When CaCdPH (R-3m) is calculated with HSE06, the average volume per atom is 19 Å3/atom.
When V2AgCu (P4mm) is calculated with HSE06, the computed band gap is 0.0 eV.
We ran MS2 on AlBP2 (P-4m2) (+1% biaxial strain in the (001) plane, other dimensions held) and found that its elastic strain energy is 2.519 meV atom⁻¹ and its mean biaxial stress (tension positive) is 2.603 GPa.
When orthorhombic Al4CO4 (Cmc21) (uniaxially strained by +2.25% along [001]) is calculated with PBEsol, the lowest optical phonon frequency at Γ (imaginary shown as negative) is 151.4 cm-1.
We ran BEEF-vdW on orthorhombic Ti4TaV3Mn2 (Amm2) and found that its average volume per atom is 15 Å3/atom.
We ran r2SCAN on LiCuIn2TeSe3 (Cm) and found that its computed band gap is 0.6 eV.
We ran LDA on MgSnPSb (I212121) and found that its directional harmonic mean hole mass ⟨1/mh*⟩⁻¹ is 0.152 m_0.
When rhombohedral Bi3AsSe6 (R3m) (+2% biaxial strain parallel to (0001), zero out-of-plane strain) is calculated with LDA, the elastic strain energy is 8.097 meV atom⁻¹ and the mean biaxial stress (tension positive) is 2.409 GPa.
When trigonal Hg4SnPb3S4 (P3m1) is calculated with rev-vdW-DF2, the average volume per atom is 29 Å3/atom.
When BaSrAg2Se3 (Cm) is calculated with SevenNet-0 (machine-learned potential), the B0 is 36 GPa.
When Cu2Ga2STe3 (C2) is calculated with N12 (remark: without LO-TO splitting), the highest optical phonon frequency at Γ is 298 cm-1.
When tetragonal Ga4AlP5 (I-4) is calculated with HISS, the computed minimum vertical band gap is 3.210 eV, the directional harmonic mean hole mass ⟨1/mh*⟩⁻¹ is 0.259 m_0, the Hill shear modulus is 61.21 GPa, the isotropic Young's modulus in the Voigt–Reuss–Hill (VRH) scheme is 151.6 GPa, the C11 is 166.3 GPa and the C12 is 55.38 GPa.
When monoclinic CuAgN2C2O2 (C2/m) is calculated with LDA, the B0 is 30 GPa.
We ran AM05 on monoclinic Ag2Ga2S3Te (C2) (biaxial ε∥ = +1.5%, (010) plane) and found that its average volume per atom is 23 Å3/atom.
When rhombohedral Mg6HgSe3Te4 (R3m) is calculated with HSE06, the unit cell dimension a is 4.430 Å, the lattice parameter c is 76.01 Å, the mass density is 4.217 g/cc and the nearest-neighbor distance averaged over all atoms is 2.680 Å.
When rhombohedral SrBi2Al2O7 (R32) is calculated with MS-PBEl, the formation enthalpy is -2.2 eV atom⁻¹.
We ran r2SCAN on Ba2Zn (C2/m) and found that its average volume per atom is 44 Å3/atom.
We ran SCAN on tetragonal HfPtCu2 (P4/mmm) and found that its average volume per atom is 15 Å3/atom.
When monoclinic ZnLa2 (C2/c) (lattice fixed to that of MgLa2) is calculated with MS2, the average DOS within approximately ±0.2 eV of the Fermi level is 1.211 states/eV per atom.
We ran r2SCAN+rVV10 on Cd2SnGeP4 (I-4) and found that its formation enthalpy is -0.2 eV atom⁻¹.
When orthorhombic TiNbW2N4 (Pmm2) is calculated with MACE-MPA-0 (machine-learned potential), the Hill shear modulus is 157.2 GPa, the isotropic Young's modulus in the Voigt–Reuss–Hill (VRH) scheme is 414.4 GPa, the ν_VRH is 0.318, the isotropic aggregate VP is 7.101 km/s, the isotropic aggregate VS is 3.671 km/s and the Debye temperature ΘD from the average sound velocity is 567.1 K.
When BaCaSr4In2O2 (I4/mmm) is calculated with r2SCAN+D3(BJ), the computed band gap is 0.0 eV.
We ran PBEsol on tetragonal TiNb2Pt (P42/mmc) and found that its formation enthalpy is -0.5 eV atom⁻¹.
When ZnSnSe3 (R-3) is calculated with SevenNet-0 (machine-learned potential), the Hill shear modulus is 7.74 GPa, the isotropic Young's modulus in the Voigt–Reuss–Hill (VRH) scheme is 20.11 GPa, the C11 is 67.71 GPa, the C12 is 30.74 GPa, the C13 is 2.76 GPa and the C33 is 10.28 GPa.